Relaxed structures from a DFT study of CuI adsorbed on Al-terminated θ-CuAl2(001) precovered with 6.2 C2H5 per nm²

They can include metastable forms and reference structures, such as a clean host or a free molecule. Learned potentials proposed many of the starting structures, and made any amorphous part.

A slab (Al64C18Cu25H45I), relaxed in rev-vdW-DF2 with the first 48 atoms held:
153
Lattice="12.0884 0 0 0 12.0884 0 0 0 27.5" pbc="T T F"
Al 3.979 0.957 6
Al 10.023 0.957 6
Al 0.957 2.065 6
Al 7.001 2.065 6
Al 5.088 3.979 6
Al 11.132 3.979 6
Al 2.065 5.088 6
Al 8.11 5.088 6
Al 3.979 7.001 6
Al 10.023 7.001 6
Al 0.957 8.11 6
Al 7.001 8.11 6
Al 5.088 10.023 6
Al 11.132 10.023 6
Al 2.065 11.132 6
Al 8.11 11.132 6
Cu 0 0 7.218
Cu 6.044 0 7.218
Cu 3.022 3.022 7.218
Cu 9.066 3.022 7.218
Cu 0 6.044 7.218
Cu 6.044 6.044 7.218
Cu 3.022 9.066 7.218
Cu 9.066 9.066 7.218
Al 2.065 0.957 8.435
Al 8.11 0.957 8.435
Al 5.088 2.065 8.435
Al 11.132 2.065 8.435
Al 0.957 3.979 8.435
Al 7.001 3.979 8.435
Al 3.979 5.088 8.435
Al 10.023 5.088 8.435
Al 2.065 7.001 8.435
Al 8.11 7.001 8.435
Al 5.088 8.11 8.435
Al 11.132 8.11 8.435
Al 0.957 10.023 8.435
Al 7.001 10.023 8.435
Al 3.979 11.132 8.435
Al 10.023 11.132 8.435
Cu 0 0 9.653
Cu 6.044 0 9.653
Cu 3.022 3.022 9.653
Cu 9.066 3.022 9.653
Cu 0 6.044 9.653
Cu 6.044 6.044 9.653
Cu 3.022 9.066 9.653
Cu 9.066 9.066 9.653
Al 6.938 8.148 10.75
Al 8.14 11.19 10.746
Al 3.96 0.897 10.771
Al 0.881 2.082 10.758
Al 5.158 3.941 10.771
Al 2.074 5.17 10.844
Al 10.021 6.982 10.773
Al 11.189 9.959 10.844
Al 10.074 1.027 10.89
Al 7.069 2.032 10.937
Al 11.063 4.032 10.9
Al 8.106 5.034 10.875
Al 5.03 10.056 10.886
Al 2.026 11.059 10.862
Al 4.022 7.064 10.956
Al 1.002 8.077 11.029
Cu 3.014 3.022 11.982
Cu 9.062 9.055 12.048
Cu 6.053 0.013 12.117
Cu 6.066 6.016 12.104
Cu 0.022 12.058 12.134
Cu 12.069 6.045 12.173
Cu 9.08 3.042 12.258
Cu 3.051 9.066 12.258
Al 9.819 11.262 12.922
Al 0.788 3.739 12.998
Al 8.19 6.854 12.975
Al 6.904 9.87 12.969
Al 2.257 0.925 13.054
Al 5.134 2.166 13.084
Al 3.976 5.088 13.069
Al 10.704 7.755 13.428
Al 7.93 1.081 13.541
Al 7.058 4.106 13.521
Al 2.046 6.994 13.529
Al 10.929 1.781 13.623
Al 10.2 4.957 13.648
Al 5.103 7.916 13.561
Al 1.423 10.542 13.59
Al 4.266 11.029 13.553
Cu 2.938 3.061 14.338
H 10.787 9.706 15.069
H 1.383 5.4 15.222
C 10.564 8.634 15.238
H 8.384 8.858 15.218
H 11.145 0.007 15.344
H 0.289 6.748 15.297
H 0.396 1.131 15.397
C 1.359 6.498 15.364
H 1.044 8.911 15.417
C 7.669 1.003 15.534
C 11.38 1.078 15.47
H 11.688 4.133 15.548
C 7.23 4.492 15.487
C 4.789 7.507 15.504
C 1.43 9.936 15.49
H 5.856 10.931 15.536
C 4.758 10.967 15.502
C 10.627 4.439 15.553
H 7.475 5.564 15.575
H 4.503 6.446 15.575
H 2.518 9.803 15.616
H 6.597 1.133 15.742
H 10.07 3.494 15.669
H 7.765 10.904 15.678
H 8.119 3.953 15.846
H 3.866 8.058 15.753
H 4.549 1.017 15.935
H 11.332 8.279 15.939
C 9.188 8.481 15.873
H 4.421 10.013 15.93
H 8.168 1.876 15.982
H 5.096 4.601 16.004
H 8.961 7.43 16.09
H 9.265 11.707 16.127
C 8.171 11.798 16.176
C 4.246 0.04 16.342
H 3.15 0.064 16.389
H 5.85 3.065 16.406
C 6.03 4.149 16.364
H 6.743 7.162 16.426
C 5.865 7.808 16.55
H 6.217 8.849 16.508
I 2.376 3.119 16.724
C 0.865 10.617 16.734
H 11.855 10.615 16.749
C 10.385 5.3 16.794
H 10.919 6.258 16.754
C 1.866 6.788 16.776
H 9.11 9.037 16.825
H 1.191 11.661 16.833
C 10.974 1.54 16.868
H 9.892 1.695 16.985
H 9.319 5.514 16.953
H 2.835 6.311 16.968
H 1.969 7.861 16.989
H 11.479 2.474 17.14
H 7.882 11.728 17.24
H 6.173 4.495 17.404
H 4.62 12.084 17.381
H 1.161 6.371 17.517
H 11.273 0.785 17.616
H 5.478 7.633 17.569
H 1.199 10.084 17.642
H 10.745 4.772 17.695

A slab (Al64C18Cu25H45I), relaxed in rev-vdW-DF2 with the first 48 atoms held:
153
Lattice="12.0884 0 0 0 12.0884 0 0 0 27.5" pbc="T T F"
Al 3.979 0.957 6
Al 10.023 0.957 6
Al 0.957 2.065 6
Al 7.001 2.065 6
Al 5.088 3.979 6
Al 11.132 3.979 6
Al 2.065 5.088 6
Al 8.11 5.088 6
Al 3.979 7.001 6
Al 10.023 7.001 6
Al 0.957 8.11 6
Al 7.001 8.11 6
Al 5.088 10.023 6
Al 11.132 10.023 6
Al 2.065 11.132 6
Al 8.11 11.132 6
Cu 0 0 7.218
Cu 6.044 0 7.218
Cu 3.022 3.022 7.218
Cu 9.066 3.022 7.218
Cu 0 6.044 7.218
Cu 6.044 6.044 7.218
Cu 3.022 9.066 7.218
Cu 9.066 9.066 7.218
Al 2.065 0.957 8.435
Al 8.11 0.957 8.435
Al 5.088 2.065 8.435
Al 11.132 2.065 8.435
Al 0.957 3.979 8.435
Al 7.001 3.979 8.435
Al 3.979 5.088 8.435
Al 10.023 5.088 8.435
Al 2.065 7.001 8.435
Al 8.11 7.001 8.435
Al 5.088 8.11 8.435
Al 11.132 8.11 8.435
Al 0.957 10.023 8.435
Al 7.001 10.023 8.435
Al 3.979 11.132 8.435
Al 10.023 11.132 8.435
Cu 0 0 9.653
Cu 6.044 0 9.653
Cu 3.022 3.022 9.653
Cu 9.066 3.022 9.653
Cu 0 6.044 9.653
Cu 6.044 6.044 9.653
Cu 3.022 9.066 9.653
Cu 9.066 9.066 9.653
Al 8.145 11.191 10.742
Al 3.954 0.896 10.777
Al 0.88 2.085 10.752
Al 5.158 3.941 10.762
Al 10.02 6.974 10.77
Al 6.938 8.149 10.762
Al 11.193 9.96 10.844
Al 10.072 1.03 10.892
Al 7.077 2.031 10.946
Al 11.057 4.029 10.899
Al 8.102 5.023 10.869
Al 2.072 5.168 10.856
Al 4.019 7.056 10.94
Al 5.032 10.056 10.888
Al 2.021 11.06 10.866
Al 0.996 8.077 11.022
Cu 3.01 3.024 11.984
Cu 6.045 0.031 12.114
Cu 6.075 6.026 12.095
Cu 9.078 9.054 12.056
Cu 0.006 12.071 12.135
Cu 12.068 6.041 12.173
Cu 3.042 9.065 12.247
Cu 9.068 3.035 12.273
Al 9.818 11.262 12.934
Al 0.779 3.726 13
Al 8.219 6.837 12.955
Al 6.918 9.908 12.956
Al 2.229 0.927 13.056
Al 5.144 2.19 13.077
Al 4.014 5.07 13.083
Al 10.747 7.795 13.418
Al 2.072 6.979 13.494
Al 5.068 7.949 13.506
Al 4.224 11.048 13.519
Al 7.933 1.029 13.586
Al 10.918 1.783 13.638
Al 7.063 4.138 13.558
Al 1.381 10.526 13.569
Al 10.211 4.961 13.65
Cu 2.94 3.044 14.34
H 1.435 5.365 15.194
H 8.703 9.47 15.225
C 1.445 6.463 15.339
H 10.201 10.403 15.342
H 11.048 0.032 15.399
H 0.355 1.083 15.416
H 0.381 6.736 15.364
C 10.503 8.243 15.366
H 1.052 8.876 15.4
C 4.769 10.961 15.45
H 5.868 10.964 15.417
C 11.339 1.091 15.495
C 7.182 4.577 15.522
C 5.171 7.548 15.474
C 1.426 9.907 15.466
C 7.582 1.195 15.562
H 10.005 3.5 15.619
H 11.65 4.076 15.563
C 10.602 4.426 15.559
H 7.375 5.659 15.572
H 5.029 6.463 15.576
H 7.366 7.682 15.602
H 2.519 9.786 15.569
H 6.509 1.408 15.676
H 9.951 7.36 15.72
C 9.699 9.483 15.692
H 4.518 0.991 15.944
H 8.097 2.116 15.88
H 8.088 4.101 15.92
H 11.446 8.254 15.926
H 4.486 9.986 15.871
H 5.021 4.513 15.96
H 4.304 8.003 15.976
C 6.464 7.971 16.173
H 7.523 11.183 16.215
H 6.516 9.06 16.311
C 4.275 12.085 16.348
C 5.985 4.221 16.402
C 7.979 0.052 16.497
H 9.062 11.984 16.515
H 3.184 12.07 16.467
H 5.916 3.141 16.588
I 2.369 3.06 16.726
C 2.096 6.745 16.691
C 0.875 10.584 16.72
C 10.372 5.229 16.842
H 3.081 6.269 16.775
H 9.547 9.604 16.779
H 11.867 10.573 16.755
H 1.192 11.632 16.81
C 10.966 1.603 16.885
H 9.375 5.692 16.892
H 2.22 7.819 16.892
H 9.902 1.853 16.995
H 11.121 6.022 16.969
H 11.547 2.494 17.147
H 6.559 7.508 17.171
H 6.046 4.717 17.388
H 4.719 12.031 17.358
H 7.662 0.264 17.533
H 1.476 6.327 17.503
H 11.197 0.835 17.645
H 1.232 10.057 17.622
H 10.461 4.564 17.72

A slab (Al64C18Cu25H45I), relaxed in rev-vdW-DF2 with the first 48 atoms held:
153
Lattice="12.0884 0 0 0 12.0884 0 0 0 27.5" pbc="T T F"
Al 3.979 0.957 6
Al 10.023 0.957 6
Al 0.957 2.065 6
Al 7.001 2.065 6
Al 5.088 3.979 6
Al 11.132 3.979 6
Al 2.065 5.088 6
Al 8.11 5.088 6
Al 3.979 7.001 6
Al 10.023 7.001 6
Al 0.957 8.11 6
Al 7.001 8.11 6
Al 5.088 10.023 6
Al 11.132 10.023 6
Al 2.065 11.132 6
Al 8.11 11.132 6
Cu 0 0 7.218
Cu 6.044 0 7.218
Cu 3.022 3.022 7.218
Cu 9.066 3.022 7.218
Cu 0 6.044 7.218
Cu 6.044 6.044 7.218
Cu 3.022 9.066 7.218
Cu 9.066 9.066 7.218
Al 2.065 0.957 8.435
Al 8.11 0.957 8.435
Al 5.088 2.065 8.435
Al 11.132 2.065 8.435
Al 0.957 3.979 8.435
Al 7.001 3.979 8.435
Al 3.979 5.088 8.435
Al 10.023 5.088 8.435
Al 2.065 7.001 8.435
Al 8.11 7.001 8.435
Al 5.088 8.11 8.435
Al 11.132 8.11 8.435
Al 0.957 10.023 8.435
Al 7.001 10.023 8.435
Al 3.979 11.132 8.435
Al 10.023 11.132 8.435
Cu 0 0 9.653
Cu 6.044 0 9.653
Cu 3.022 3.022 9.653
Cu 9.066 3.022 9.653
Cu 0 6.044 9.653
Cu 6.044 6.044 9.653
Cu 3.022 9.066 9.653
Cu 9.066 9.066 9.653
Al 0.888 2.11 10.741
Al 3.972 0.937 10.768
Al 5.139 3.916 10.847
Al 2.094 5.146 10.752
Al 10.005 6.932 10.781
Al 6.928 8.125 10.764
Al 11.217 9.986 10.764
Al 8.118 11.214 10.841
Al 10.063 1.021 10.941
Al 11.064 4.016 10.891
Al 8.069 5.014 10.855
Al 4.027 7.074 10.897
Al 1.038 8.066 10.915
Al 5.023 10.07 10.907
Al 2.062 11.078 10.894
Al 7.037 2.031 11.034
Cu 3.006 3.026 12.046
Cu 9.079 9.062 11.978
Cu 6.059 6.012 12.128
Cu 0 6.055 12.117
Cu 0.021 12.071 12.104
Cu 6.018 12.081 12.171
Cu 9.082 3.012 12.263
Cu 3.041 9.081 12.269
Al 3.776 5.226 12.934
Al 2.126 0.851 12.974
Al 0.834 3.818 12.971
Al 8.274 6.973 13.042
Al 11.251 8.256 13.045
Al 6.869 9.8 13.008
Al 10.017 11.148 13.049
Al 4.659 1.716 13.401
Al 8.068 0.913 13.539
Al 11.085 1.872 13.565
Al 7.447 4.489 13.571
Al 10.257 4.992 13.583
Al 1.871 7.102 13.557
Al 4.943 7.855 13.615
Al 1.067 10.142 13.59
Al 4.119 11.023 13.629
Cu 9.101 9.069 14.322
H 4.942 3.665 15.008
C 4.619 2.623 15.194
H 2.489 3.123 15.233
H 7.483 11.321 15.202
H 6.321 0.528 15.305
H 11.031 6.506 15.313
H 6.541 7.15 15.317
H 12.058 11.447 15.313
C 7.401 0.328 15.368
H 7.221 2.828 15.418
H 11.971 5.033 15.403
C 10.936 5.408 15.435
H 5.135 6.113 15.394
C 0.931 10.918 15.449
C 10.809 1.647 15.546
C 7.534 3.882 15.469
C 5.441 7.171 15.459
H 1.688 11.72 15.5
H 8.632 3.831 15.572
C 1.789 7.198 15.564
H 5.455 10.138 15.579
C 4.422 10.526 15.56
H 10.508 0.607 15.749
H 3.783 9.635 15.686
H 9.914 2.251 15.771
H 2.433 8.056 15.813
H 5.365 2.201 15.881
C 3.247 2.621 15.857
H 0.775 7.484 15.883
H 2.889 1.6 16.045
H 3.253 5.626 16.022
H 1.575 5.112 16.206
H 0.234 3.062 16.279
C 2.255 5.965 16.338
H 0.718 1.363 16.381
C 11.953 2.045 16.479
H 4.854 0.251 16.73
H 5.855 4.533 16.727
C 6.954 4.551 16.712
I 9.038 8.926 16.75
C 7.901 0.619 16.782
H 3.262 3.146 16.828
C 10.331 5.143 16.809
H 7.265 5.6 16.8
H 0.107 9.384 16.772
C 0.88 10.164 16.775
C 4.229 11.437 16.774
H 9.381 5.676 16.937
C 5.157 7.705 16.861
H 3.187 11.76 16.898
H 8.893 0.185 16.962
H 7.959 1.694 17.008
H 10.159 4.076 17.01
H 4.09 7.894 17.048
H 1.839 9.693 17.033
H 5.704 8.636 17.057
H 2.308 6.165 17.423
H 7.219 0.164 17.521
H 11.634 2.017 17.536
H 7.299 4.03 17.623
H 11.011 5.514 17.597
H 5.491 6.974 17.617
H 0.629 10.859 17.596
H 4.507 10.901 17.699

A slab (Al64C18Cu25H45I), relaxed in rev-vdW-DF2 with the first 48 atoms held:
153
Lattice="12.0884 0 0 0 12.0884 0 0 0 27.5" pbc="T T F"
Al 3.979 0.957 6
Al 10.023 0.957 6
Al 0.957 2.065 6
Al 7.001 2.065 6
Al 5.088 3.979 6
Al 11.132 3.979 6
Al 2.065 5.088 6
Al 8.11 5.088 6
Al 3.979 7.001 6
Al 10.023 7.001 6
Al 0.957 8.11 6
Al 7.001 8.11 6
Al 5.088 10.023 6
Al 11.132 10.023 6
Al 2.065 11.132 6
Al 8.11 11.132 6
Cu 0 0 7.218
Cu 6.044 0 7.218
Cu 3.022 3.022 7.218
Cu 9.066 3.022 7.218
Cu 0 6.044 7.218
Cu 6.044 6.044 7.218
Cu 3.022 9.066 7.218
Cu 9.066 9.066 7.218
Al 2.065 0.957 8.435
Al 8.11 0.957 8.435
Al 5.088 2.065 8.435
Al 11.132 2.065 8.435
Al 0.957 3.979 8.435
Al 7.001 3.979 8.435
Al 3.979 5.088 8.435
Al 10.023 5.088 8.435
Al 2.065 7.001 8.435
Al 8.11 7.001 8.435
Al 5.088 8.11 8.435
Al 11.132 8.11 8.435
Al 0.957 10.023 8.435
Al 7.001 10.023 8.435
Al 3.979 11.132 8.435
Al 10.023 11.132 8.435
Cu 0 0 9.653
Cu 6.044 0 9.653
Cu 3.022 3.022 9.653
Cu 9.066 3.022 9.653
Cu 0 6.044 9.653
Cu 6.044 6.044 9.653
Cu 3.022 9.066 9.653
Cu 9.066 9.066 9.653
Al 8.141 11.191 10.745
Al 3.96 0.897 10.771
Al 0.882 2.082 10.758
Al 5.158 3.941 10.771
Al 2.074 5.17 10.844
Al 10.022 6.982 10.773
Al 6.938 8.148 10.75
Al 11.189 9.959 10.844
Al 10.075 1.027 10.89
Al 7.069 2.033 10.936
Al 11.063 4.032 10.899
Al 8.107 5.034 10.875
Al 5.031 10.056 10.886
Al 2.026 11.059 10.862
Al 4.022 7.064 10.956
Al 1.002 8.077 11.029
Cu 3.014 3.023 11.982
Cu 9.062 9.055 12.047
Cu 6.054 0.014 12.116
Cu 6.066 6.017 12.104
Cu 0.022 12.058 12.135
Cu 12.07 6.045 12.172
Cu 9.081 3.043 12.257
Cu 3.051 9.067 12.257
Al 9.818 11.263 12.922
Al 0.788 3.739 12.998
Al 8.191 6.856 12.975
Al 6.906 9.872 12.969
Al 2.256 0.926 13.054
Al 5.134 2.167 13.083
Al 3.977 5.088 13.069
Al 10.706 7.755 13.425
Al 7.931 1.082 13.54
Al 7.058 4.106 13.518
Al 2.049 6.995 13.527
Al 10.93 1.782 13.623
Al 10.201 4.958 13.646
Al 5.103 7.919 13.559
Al 1.425 10.542 13.59
Al 4.266 11.031 13.551
Cu 2.938 3.061 14.338
H 10.806 9.711 15.06
H 1.388 5.399 15.219
C 10.576 8.642 15.233
H 8.398 8.877 15.217
H 11.145 0.008 15.346
H 0.293 6.746 15.295
H 0.396 1.131 15.397
C 1.363 6.497 15.362
H 1.058 8.912 15.42
C 7.671 1.011 15.533
C 11.38 1.079 15.471
H 11.687 4.135 15.55
C 7.227 4.496 15.485
C 4.794 7.513 15.503
C 1.439 9.939 15.491
H 5.861 10.938 15.528
C 4.763 10.972 15.499
C 10.625 4.442 15.552
H 7.469 5.569 15.569
H 4.509 6.451 15.575
H 2.527 9.812 15.615
H 6.599 1.143 15.742
H 10.068 3.498 15.67
H 7.762 10.913 15.687
H 8.114 3.96 15.848
H 3.872 8.063 15.754
H 4.549 1.023 15.925
H 11.344 8.283 15.932
C 9.2 8.5 15.872
H 4.429 10.019 15.931
H 8.172 1.885 15.977
H 5.088 4.598 15.988
H 8.969 7.451 16.096
H 9.265 11.714 16.127
C 8.172 11.808 16.18
C 4.255 0.046 16.34
H 3.159 0.066 16.397
H 5.849 3.07 16.408
C 6.024 4.154 16.358
H 6.753 7.171 16.416
C 5.874 7.815 16.543
H 6.225 8.856 16.5
I 2.374 3.117 16.724
H 10.921 6.263 16.748
C 0.873 10.621 16.735
C 10.382 5.307 16.789
C 1.871 6.786 16.774
H 9.129 9.062 16.82
H 11.862 10.616 16.75
H 1.196 11.665 16.832
C 10.974 1.542 16.868
H 9.316 5.527 16.942
H 9.893 1.697 16.986
H 2.841 6.311 16.963
H 1.972 7.859 16.989
H 11.48 2.477 17.139
H 7.886 11.743 17.245
H 4.639 0.008 17.375
H 6.158 4.511 17.395
H 1.167 6.367 17.514
H 11.275 0.789 17.617
H 5.493 7.641 17.565
H 1.208 10.089 17.643
H 10.735 4.781 17.694

A slab (Al64C18Cu25H45I), relaxed in rev-vdW-DF2 with the first 48 atoms held:
153
Lattice="12.0884 0 0 0 12.0884 0 0 0 27.5" pbc="T T F"
Al 3.979 0.957 6
Al 10.023 0.957 6
Al 0.957 2.065 6
Al 7.001 2.065 6
Al 5.088 3.979 6
Al 11.132 3.979 6
Al 2.065 5.088 6
Al 8.11 5.088 6
Al 3.979 7.001 6
Al 10.023 7.001 6
Al 0.957 8.11 6
Al 7.001 8.11 6
Al 5.088 10.023 6
Al 11.132 10.023 6
Al 2.065 11.132 6
Al 8.11 11.132 6
Cu 0 0 7.218
Cu 6.044 0 7.218
Cu 3.022 3.022 7.218
Cu 9.066 3.022 7.218
Cu 0 6.044 7.218
Cu 6.044 6.044 7.218
Cu 3.022 9.066 7.218
Cu 9.066 9.066 7.218
Al 2.065 0.957 8.435
Al 8.11 0.957 8.435
Al 5.088 2.065 8.435
Al 11.132 2.065 8.435
Al 0.957 3.979 8.435
Al 7.001 3.979 8.435
Al 3.979 5.088 8.435
Al 10.023 5.088 8.435
Al 2.065 7.001 8.435
Al 8.11 7.001 8.435
Al 5.088 8.11 8.435
Al 11.132 8.11 8.435
Al 0.957 10.023 8.435
Al 7.001 10.023 8.435
Al 3.979 11.132 8.435
Al 10.023 11.132 8.435
Cu 0 0 9.653
Cu 6.044 0 9.653
Cu 3.022 3.022 9.653
Cu 9.066 3.022 9.653
Cu 0 6.044 9.653
Cu 6.044 6.044 9.653
Cu 3.022 9.066 9.653
Cu 9.066 9.066 9.653
Al 0.899 2.077 10.746
Al 3.952 0.912 10.759
Al 5.107 3.936 10.843
Al 11.091 4.011 10.839
Al 8.078 5.023 10.833
Al 2.098 5.135 10.779
Al 10.008 6.945 10.776
Al 6.954 8.112 10.776
Al 5.057 10.046 10.838
Al 11.159 10.009 10.82
Al 8.173 11.176 10.776
Al 10.095 1.015 10.878
Al 7.009 2.078 10.892
Al 4.034 7.065 10.92
Al 1.025 8.089 10.873
Al 2.024 11.055 10.887
Cu 6.05 0.016 12.139
Cu 2.99 2.988 12.072
Cu 0.022 6.026 12.112
Cu 6.067 6 12.135
Cu 9.104 9.061 12.079
Cu 9.125 3.049 12.207
Cu 12.04 12.007 12.2
Cu 3.062 9.078 12.263
Al 6.906 9.826 12.928
Al 2.142 0.759 12.967
Al 8.31 0.765 12.979
Al 0.763 3.72 12.972
Al 3.811 5.181 12.959
Al 8.318 6.92 12.986
Al 11.324 8.253 12.979
Al 4.645 1.635 13.402
Al 1.909 7.088 13.502
Al 7.462 4.447 13.563
Al 10.276 4.997 13.591
Al 5.015 7.917 13.596
Al 10.12 10.831 13.588
Al 4.303 10.876 13.574
Al 10.975 1.762 13.672
Al 1.149 10.123 13.66
H 5.022 3.384 15.148
C 4.629 2.362 15.261
H 2.549 3.017 15.278
H 11.541 6.199 15.267
H 6.577 7.139 15.313
H 7.224 2.678 15.363
C 7.489 3.748 15.442
H 5.122 6.186 15.414
C 5.479 7.229 15.449
H 0.417 11.615 15.438
C 10.938 5.296 15.472
C 1.902 7.143 15.511
H 8.614 8.618 15.465
H 6.694 11.947 15.474
H 8.583 3.742 15.579
H 6.776 10.175 15.564
C 9.806 10.458 15.551
C 1.198 10.843 15.55
C 4.747 10.981 15.589
C 10.703 1.777 15.677
H 11.676 4.512 15.7
H 2.611 7.955 15.746
H 10.343 8.339 15.718
H 2.126 11.425 15.696
H 10.02 2.636 15.781
H 8.95 11.105 15.811
H 4.22 11.96 15.776
H 5.341 1.839 15.921
C 3.245 2.432 15.901
H 3.253 5.446 15.861
H 0.926 7.492 15.878
C 6.236 11.061 15.943
H 10.109 0.904 15.988
H 2.787 1.44 16.048
C 9.511 9.021 15.969
H 4.218 10.111 16.046
H 1.545 5.077 16.123
H 10.656 10.849 16.128
C 2.305 5.862 16.239
H 0.487 2.768 16.268
H 9.208 6.209 16.47
C 11.897 1.974 16.615
H 5.758 4.407 16.644
H 0.417 1.066 16.724
C 6.855 4.385 16.679
C 10.063 5.554 16.697
H 0.088 9.315 16.685
H 7.196 5.418 16.822
C 5.208 7.807 16.838
C 0.919 10.022 16.813
H 3.278 2.905 16.898
H 4.144 8.017 17.02
H 5.768 8.733 17.019
H 6.441 11.119 17.026
H 9.663 4.624 17.125
H 9.341 8.931 17.057
H 1.796 9.438 17.127
H 2.434 6.03 17.323
H 10.646 6.045 17.495
Cu 3.892 11.478 17.489
H 11.562 2.255 17.628
H 7.132 3.821 17.586
H 5.521 7.093 17.619
H 0.671 10.685 17.659
I 3.184 0.045 19.645

A slab (Al64C18Cu24H45), relaxed in rev-vdW-DF2 with the first 48 atoms held:
151
Lattice="12.0884 0 0 0 12.0884 0 0 0 27.5" pbc="T T F"
Al 3.979 0.957 6
Al 10.023 0.957 6
Al 0.957 2.065 6
Al 7.001 2.065 6
Al 5.088 3.979 6
Al 11.132 3.979 6
Al 2.065 5.088 6
Al 8.11 5.088 6
Al 3.979 7.001 6
Al 10.023 7.001 6
Al 0.957 8.11 6
Al 7.001 8.11 6
Al 5.088 10.023 6
Al 11.132 10.023 6
Al 2.065 11.132 6
Al 8.11 11.132 6
Cu 0 0 7.218
Cu 6.044 0 7.218
Cu 3.022 3.022 7.218
Cu 9.066 3.022 7.218
Cu 0 6.044 7.218
Cu 6.044 6.044 7.218
Cu 3.022 9.066 7.218
Cu 9.066 9.066 7.218
Al 2.065 0.957 8.435
Al 8.11 0.957 8.435
Al 5.088 2.065 8.435
Al 11.132 2.065 8.435
Al 0.957 3.979 8.435
Al 7.001 3.979 8.435
Al 3.979 5.088 8.435
Al 10.023 5.088 8.435
Al 2.065 7.001 8.435
Al 8.11 7.001 8.435
Al 5.088 8.11 8.435
Al 11.132 8.11 8.435
Al 0.957 10.023 8.435
Al 7.001 10.023 8.435
Al 3.979 11.132 8.435
Al 10.023 11.132 8.435
Cu 0 0 9.653
Cu 6.044 0 9.653
Cu 3.022 3.022 9.653
Cu 9.066 3.022 9.653
Cu 0 6.044 9.653
Cu 6.044 6.044 9.653
Cu 3.022 9.066 9.653
Cu 9.066 9.066 9.653
Al 0.887 2.079 10.733
Al 5.163 3.935 10.738
Al 8.142 11.187 10.738
Al 3.949 0.895 10.771
Al 10.015 6.981 10.764
Al 6.938 8.162 10.753
Al 10.077 1.028 10.889
Al 7.084 2.034 10.895
Al 11.057 4.019 10.864
Al 8.109 5.037 10.877
Al 2.076 5.153 10.874
Al 4.016 7.066 10.919
Al 11.184 9.946 10.851
Al 5.025 10.065 10.884
Al 2.026 11.048 10.854
Al 1.001 8.059 11.043
Cu 6.071 0.025 12.116
Cu 3.012 3.026 12.082
Cu 6.083 6.054 12.092
Cu 9.054 9.067 12.056
Cu 0 12.021 12.132
Cu 12.051 6.014 12.163
Cu 9.079 3.038 12.272
Cu 3.052 9.05 12.262
Al 0.726 3.67 12.941
Al 9.779 11.287 12.931
Al 2.235 0.899 12.965
Al 5.213 2.235 12.962
Al 4.019 5.093 12.999
Al 8.195 6.878 12.979
Al 6.895 9.886 12.983
Al 10.731 7.756 13.382
Al 7.082 4.162 13.544
Al 2.062 6.897 13.496
Al 7.904 1.129 13.586
Al 10.164 4.953 13.635
Al 5.042 7.921 13.554
Al 1.451 10.528 13.593
Al 4.276 11.049 13.551
Al 10.973 1.751 13.652
H 11.04 9.647 15.048
H 1.49 5.128 15.083
C 10.698 8.607 15.2
H 8.577 9.13 15.23
H 0.489 0.984 15.331
C 1.41 6.217 15.305
H 0.327 6.412 15.284
H 1.153 8.801 15.372
H 11.152 12.072 15.441
C 11.48 1.036 15.491
H 4.262 1.459 15.483
C 6.95 4.586 15.515
C 4.835 7.674 15.54
C 1.52 9.834 15.473
C 4.6 11.378 15.52
C 7.723 1.146 15.596
H 11.538 4.108 15.594
C 10.487 4.44 15.564
H 4.744 4.465 15.589
H 7.095 5.675 15.609
H 2.612 9.722 15.565
H 5.69 11.455 15.635
H 9.895 3.514 15.675
H 4.661 6.606 15.731
H 3.883 8.172 15.787
H 6.678 1.371 15.86
H 11.432 8.145 15.876
C 9.322 8.609 15.853
H 7.609 11.068 15.928
H 2.844 0.529 15.971
C 3.942 0.565 16.05
H 8.316 2 15.966
H 7.792 4.117 16.045
H 8.951 7.588 16.015
H 4.294 10.512 16.126
H 9.235 11.725 16.098
C 5.635 4.176 16.182
H 6.244 9.217 16.23
H 5.575 3.087 16.318
C 8.173 11.944 16.285
H 6.842 7.563 16.397
C 5.94 8.186 16.464
C 1.944 6.456 16.717
C 10.222 5.339 16.773
H 9.172 5.655 16.836
H 2.962 6.068 16.848
H 10.843 6.245 16.763
H 9.331 9.115 16.835
C 0.979 10.458 16.759
H 11.97 10.517 16.771
C 11.219 1.587 16.891
H 1.361 11.474 16.922
H 1.964 7.523 16.984
H 4.192 0.753 17.109
H 10.151 1.752 17.094
H 11.735 2.543 17.058
H 5.516 4.639 17.177
H 8.034 11.99 17.379
H 1.303 5.947 17.458
H 5.618 8.173 17.521
H 1.278 9.855 17.634
H 11.585 0.881 17.656
H 10.452 4.802 17.711
